First-principles data

| compound | symmetry | case | functional | energy relative to the Imm2 order with 29% unlike pairs [meV/atom] |
|---|---|---|---|---|
| Sn2Si5Ge7 | Imm2 | Imm2 order with 43% unlike pairs | GFN1-xTB (tight binding) | -11.98 |